Q: What does SOGGA give for NaCl-type yttrium monoselenide (+1.6% uniaxial deformation along [001])?
A: The density of states within about 0.2 eV of the Fermi level is 0.489 states/eV per atom, the mean Fermi velocity is 8.435 10⁵ m/s, the energy relative to the unstrained cell is 3.573 meV/atom and the uniaxial stress, positive in tension is 3.162 GPa.

Task: estimate the SevenNet-0 (machine-learned potential) result for rhombohedral CaMgAg3AuIn2 in R-3m, #166.
Answer: highest zone-centre vibration of the computed cell 191.7 cm⁻¹

Q: What does MS2 give for rhombohedral Mo5Al2C2N in R-3m, #166 (under 10 GPa pressure)?
A: The density of states within about 0.2 eV of the Fermi level is 0.891 states/eV per atom.

Task: estimate the DFT-r2SCAN result for monoclinic intermetallic ScCr5 in C2/m, #12.
Answer: density 6.649 g/cm³, mean distance to the nearest neighbour 2.451 Å, lattice constant a 9.432 Å, lattice constant b 2.902 Å, lattice constant c 5.881 Å and β of the conventional cell 108.9 °

Task: estimate the DFT-HSE06 result for rhombohedral BiAlO3 in R3c, #161 (+2.4% [11-20] uniaxial strain, lateral dimensions fixed).
Answer: computed band gap 4.14 eV

Task: estimate the DFT-PBEsol result for IrRuNi4Al6 in I4mm.
Answer: volume 12.3 Å³ per atom

Task: estimate the MACE-MPA-0 (machine-learned potential) result for tetragonal intermetallic RhCo2Pt2Al5 in P4/mmm, #123.
Answer: shear modulus (Hill average) 73.16 GPa, Young's modulus (Hill average) 195.7 GPa, elastic constant C11 281.2 GPa, elastic constant C12 145.8 GPa, elastic constant C13 175.4 GPa and elastic constant C33 251.7 GPa

Q: What does rev-vdW-DF2 give for tetragonal intermetallic MoFe2Ni5 in I4/mmm, #139 (remark: doubtful)?
A: The net moment is 0.68 μB per atom.